[optB88-vdW//rev-vdW-DF2] elementary step Si2H6* → SiH3SiH2* + H* on CoSi(100) (Co/Si termination, Cl precoverage 8.5 nm⁻²), lateral cell area: 1.17 nm² (remark: the same calculation in rev-vdW-DF2 missed its lab check on clean surfaces' barriers; the layer rearranges into a higher form than its reference, and a lower one may exist; it binds differently on the clean surface): ETS(covered) − ETS(clean), both relative to the gas phase = 3.04 eV
[RPBE//rev-vdW-DF2] TaBr5* → TaBr4* + Br* on I-precovered, Si-terminated TaSi2(10-12) (6.5 I/nm²), lateral cell area: 1.53 nm² (remark: the surface itself rearranges; the layer rearranges into a higher form than its reference, and a lower one may exist; the search may have missed a lower arrangement of the layer; the clean surface was searched harder than the layer; only an estimate, as no saddle converged; it binds differently on the clean surface): ETS(covered) − ETS(clean), both relative to the gas phase = 2.21 eV
[RPBE//rev-vdW-DF2] reaction MoCl4* + Si* → MoCl3* + SiCl* on Si-terminated tetragonal MoSi2(112) precovered with 16.9 Si per nm², lateral cell area: 1.24 nm² (remark: the layer has a lower arrangement that the search missed; the surface itself rearranges; the layer rearranges into a lower form than its reference; the clean surface's value is doubtful): ETS(covered) − ETS(clean), both relative to the gas phase = -0.28 eV
[optB88-vdW//rev-vdW-DF2] reaction Cu(hfac)(vtms)* → Cu(CF3C(O)CC(CF3)O)(vtms)* + H* on Al-terminated θ-CuAl2(001) precovered with 15.9 Al per nm², 1.83 nm² cell, hfac: hexafluoroacetylacetonate, vtms: vinyltrimethylsilane, SiC5H12 (remark: the same calculation in rev-vdW-DF2 missed its lab check on clean surfaces' barriers; the barrier may be far too high, as the path may not begin at the reactant's lowest pose; the clean surface was searched harder than the layer): ETS(covered) − ETS(clean), both relative to the gas phase = 1.25 eV
[optB88-vdW//rev-vdW-DF2] reaction Pt(CH2CHCH2)2* → Pt(CH2CHCH2)(CH2CHCH)* + H* on Si-terminated PtSi(011) (axes b < a < c) precovered with 3.8 N(CH3)2 per nm², lateral cell area: 1.58 nm² (remark: the same calculation in rev-vdW-DF2 missed its lab check on clean surfaces' barriers; it binds differently on the clean surface): ETS(covered) − ETS(clean), both relative to the gas phase = 2.45 eV
[RPBE//rev-vdW-DF2] dissociation of one N(CH3)2 ligand from adsorbed Al(N(CH3)2)3, giving Al(N(CH3)2)2* and N(CH3)2*, on Al-terminated RuAl(100) at an Cl precoverage of 5.0 nm⁻², lateral cell area: 1.61 nm² (remark: the layer rearranges into a higher form than its reference, and a lower one may exist; it binds differently on the clean surface): ETS(covered) − ETS(clean), both relative to the gas phase = 1.20 eV
[optB88-vdW//rev-vdW-DF2] the reaction SiH3CH3* → SiH2CH3* + H* on Si-terminated MnP-type RhSi(011) (axes b < a < c) precovered with 8.8 Cl per nm², 1.58 nm² cell (remark: the same calculation in rev-vdW-DF2 missed its lab check on clean surfaces' barriers; it binds differently on the clean surface): ETS(covered) − ETS(clean), both relative to the gas phase = 0.40 eV
[RPBE//rev-vdW-DF2] reaction MoCp(CO)2(NO)* + O* → MoCp(CO)(NO)* + CO2* on Mo(110) precovered with 11.4 O per nm², lateral cell area: 1.75 nm² (remark: the layer has a lower arrangement that the search missed; the layer rearranges into a higher form than its reference, and a lower one may exist; the clean surface's cell may differ in width; the clean surface's value is doubtful): ETS(covered) − ETS(clean), both relative to the gas phase = 3.46 eV
[optB88-vdW//rev-vdW-DF2] decomposition of adsorbed TiBr4 to adsorbed TiBr3 and adsorbed Br on silicon-terminated C54 TiSi2(111) with 5.9 preadsorbed iodine atoms per square nanometer, lateral cell area: 1.36 nm² (remark: the same calculation in rev-vdW-DF2 missed its lab check on clean surfaces' barriers; the layer has a lower arrangement that the search missed; the layer rearranges into a higher form than its reference, and a lower one may exist; only an estimate, as no saddle converged; it binds differently on the clean surface): ETS(covered) − ETS(clean), both relative to the gas phase = 0.37 eV
[rev-vdW-DF2] Co(CO)(NO)* → Co(NO)* + CO* on O-precovered (11.0 nm⁻²) Al/Co-terminated CoAl(110), lateral cell area: 0.91 nm² (remark: this method missed its lab check on clean surfaces' barriers; the surface itself rearranges; the program warned about an electronic state; it binds differently on the clean surface): ETS(covered) − ETS(clean), both relative to the gas phase = 1.09 eV
[rev-vdW-DF2] the reaction Al(CH3)2Cl* → Al(CH3)Cl* + CH3* on Al/Ni-terminated NiAl(110) precovered with 1.2 iPr-amd per nm², 1.64 nm² cell, iPr-amd: N,N'-diisopropylacetamidinate (remark: this method missed its lab check on clean surfaces' barriers; the barrier may be too high, as the path starts above the reactants' lowest state; the saddle has no imaginary mode on a rigid slab; the clean surface's cell may differ in width): ETS(covered) − ETS(clean), both relative to the gas phase = 0.40 eV
[r2SCAN+rVV10//rev-vdW-DF2] ALD surface step NH3* + Cl* → NH2* + HCl* on Rh(211) with 5.6 nm⁻² of preadsorbed Cl, lateral cell area: 1.07 nm² (remark: the same calculation in rev-vdW-DF2 missed its lab check on clean surfaces' barriers; the layer rearranges into a higher form than its reference, and a lower one may exist; the slab's lower magnetic state isn't used; the clean surface's value is doubtful): ETS(covered) − ETS(clean), both relative to the gas phase = 0.54 eV
[rev-vdW-DF2] reaction Ni(CH2CHCH2)(Cp)* → Ni(Cp)* + CH2CHCH2* on Ni/Si-terminated NiSi(111) precovered with 1.7 CH2CHCH2 per nm², lateral cell area: 1.16 nm² (remark: this method missed its lab check on clean surfaces' barriers; only an estimate, as no saddle converged; it binds differently on the clean surface): ETS(covered) − ETS(clean), both relative to the gas phase = 0.03 eV
[rev-vdW-DF2] reaction SiCl4* → SiCl3* + Cl* on Ni-terminated δ-Ni2Si(100) (axes b < a < c) precovered with 2.9 CH2CHCH2 per nm², lateral cell area: 1.05 nm² (remark: this method missed its lab check on clean surfaces' barriers; the layer rearranges into a higher form than its reference, and a lower one may exist; it binds differently on the clean surface; the clean surface's value is doubtful): ETS(covered) − ETS(clean), both relative to the gas phase = 1.03 eV
[rev-vdW-DF2] the reaction ScBr3* → ScBr2* + Br* on Al/Sc-terminated Al3Sc(111) precovered with 3.4 CH3CH(CH2)CH3 per nm², 1.16 nm² cell (remark: this method missed its lab check on clean surfaces' barriers; the barrier may be too high, as the path starts above the reactants' lowest state; the saddle has no imaginary mode on a rigid slab; the layer rearranges into a higher form than its reference, and a lower one may exist): ETS(covered) − ETS(clean), both relative to the gas phase = 1.60 eV
[rev-vdW-DF2] CH3CH(CH3)OH* → CH3CH(CH3)O* + H* on Cp-precovered Ir(111) (1.9 Cp/nm²), lateral cell area: 1.61 nm² (remark: this method missed its lab check on clean surfaces' barriers; the layer has a lower arrangement that the search missed; it binds differently on the clean surface; the clean surface's cell may differ in width): ETS(covered) − ETS(clean), both relative to the gas phase = 0.06 eV